Calculations on Au2 Ni3 Zn3 (P4̄m2, no. 115) with r²SCAN yield a DOS near E_F (about ±0.4 eV) of 0.538 states/eV per atom.